Crystal, Method, Remark, Thermochemical threshold energy at 0 K [eV]
gas-phase ion-pair formation e⁻ + AlH2(NEtMe) → AlH(NEtMe)⁺ + H⁻ + e⁻, ωB97M-V//ωB97X-D3(BJ), not checked against measurements, 9.04